## C₁₁H₁₅NO [P-1]
r2SCAN+rVV10 shifted to the HSE06 gap results
onset of direct absorption at 1 per μm: 5.24 eV
calculated onset above band gap: 0.21 eV
onset of direct absorption at 10 per μm: 5.51 eV
direct absorption at 589 nm: 0.00 per μm
efficiency of an ideal solar cell 0.5 μm thick by direct absorption: 0.0 %